Simulation summary

DFT (PBEsol) predicts that CoSi2 in P4/mmm has a heat of formation of -0.45 eV/atom. Experiment gives CoSi2 (Fm-3m) a formation enthalpy of -24.6 kcal/mol (298 K).
DFT (PBEsol) gives TiN (titanium mononitride) in Cmcm (constrained to the MoN lattice) a ρ(300 K) of 25.7 μΩ-cm. In experiments on unstrained TiN (fcc, Fm-3m), the resistivity is 21.7 μΩ cm (293 K).
PET-MAD-S 1.6 (machine-learned potential) predicts that HgZnSe2 in Cm (at 2 GPa) has a minimum optical phonon frequency ω<sub>min</sub> at the Γ point (imaginary modes negative) of 16.82 1/cm.
HISS predicts that CuPdLaY in F-43m has an incompressibility of 69 GPa.
DFT (r2SCAN) gives Y<sub>4</sub>Se<sub>5</sub>S in P-1 a low-frequency dielectric constant of 16.9.
DFT (r2SCAN) predicts that YZn3Cu2 in Cmmm has a DOS within ~0.2 eV of E<sub>F</sub> of 0.459 states/eV per atom.
rVV10 predicts that MoHfS<sub>3</sub>Te in P3m1 (-0.8% biaxial strain parallel to (0001)) (remark: without LO-TO splitting) has a highest-frequency Γ mode without LO–TO splitting of 372 1/cm.
r2SCAN+rVV10 gives HfS3 in P21/m a cell volume per atom of 20.3 Å³/atom.
DFT (PBEsol) gives Ta3NbAsBi3 in Cm, #8 a heat of formation of 0.17 eV/atom.
PET-OMAD-S (machine-learned potential) gives Mo<sub>2</sub>Ta<sub>3</sub>Nb<sub>4</sub> in P-3m1 a minimum optical phonon frequency ω<sub>min</sub> at the Γ point (imaginary modes negative) of 69.72 1/cm.
hybrid DFT (HSE06) predicts that Cu<sub>2</sub>CaTe<sub>2</sub> in P-3m1 has a cell volume per atom of 24.1 Å³/atom.
hybrid DFT (HSE06) predicts that Cd3Zn2SSe4 in R3m has an electron band mass of 0.13 mₑ.
BEEF-vdW gives Ru<sub>2</sub>LaGe<sub>2</sub>N in Fmmm a cell volume per atom of 17.9 Å³/atom.
TASK gives BeZnS2 in P-4m2 (+3% biaxial strain in the (001) plane) a calculated E<sub>g</sub> (direct) of 4.454 eV.
HSE06+BSE gives GaMg<sub>2</sub>LiS<sub>4</sub> in I-42m a refractive index at λ = 589 nm from the Bethe–Salpeter equation of 2.248.
DFT (r2SCAN) gives Co<sub>4</sub>NbSc in F-43m a heat of formation of -0.06 eV/atom.